First-principles data

Sn-doped antipolar o-ZrO2 (Pbca) with Sn on 3.12% of cation sites and 3.12% of O sites vacant without charge compensation, fully relaxed, single Zr31SnO62 SQS
functional: r2SCAN+rVV10
mean q_B(Sn): 0.52 e
mean q_B(Zr): 2.67 e
mean q_B(O): -1.34 e